First-principles data

DFT-LDA gives rhombohedral GeSb$_2$Se$_4$ (R3m, rhombohedral) (remark: doubtful: the gap is so narrow that the bands may be inverted) an electron effective mass of 0.14 m_e.

SCAN gives InAl3As4 (Amm2) (remark: doubtful: the result may have an error that comes from the set-up or the analysis) an electron effective mass of 0.24 m_e.

PBE+SOC gives monoclinic In$_2$GaAlN$_4$ (Cm, monoclinic) an electron effective mass of 0.11 m_e.

DFT-LDA gives a sheet of Sn3S2Se4 (R3) (1 layer) an electron effective mass of 0.32 m_e.

DFT-LDA predicts that a 2D sheet of hexagonal tin(IV) oxide (P6$_3$mc, hexagonal) (layer count 1) has an electron effective mass of 0.35 m_e.

r2SCAN meta-GGA predicts that a sheet of In3AlGa2Se4Te2 has an electron effective mass of 0.21 m_e.

WC gives zinc-blende AlP (F-43m) an electron effective mass of 0.31 m_e.

GFN1-xTB (tight binding) predicts that B3P2N (Cmc21) has an electron effective mass of 0.61 m_e.

vdW-DF predicts that monoclinic Li$_8$Ge$_2$SO$_7$ (Pm, monoclinic) has an electron effective mass of 0.56 m_e.

DFT-LDA predicts that a 2D sheet of 3R-molybdenum(IV) selenide (2-layer-thick film) has an electron effective mass of 0.67 m_e.

DFT-LDA gives triclinic Mg$_2$ZnCdCl$_8$ (P$\bar{1}$, triclinic) an electron effective mass of 0.37 m_e.

DFT (PBEsol) predicts that monoclinic GeSnSi$_4$N$_8$ (Pm, monoclinic) has an electron effective mass of 0.45 m_e.

r2SCAN meta-GGA gives monoclinic Li$_4$Cd$_2$SnGeS$_8$ (Pm, monoclinic) an electron effective mass of 0.30 m_e.

DFT-LDA gives KRb2Bi (No. 216) an electron effective mass of 0.07 m_e.

PW91 gives rhombohedral Mg$_2$Zn$_2$TeSe$_3$ (R3m, rhombohedral) an electron effective mass of 0.12 m_e.

DFT (PBE) predicts that MgCdZn6O8 (Pm) has an electron effective mass of 0.15 m_e.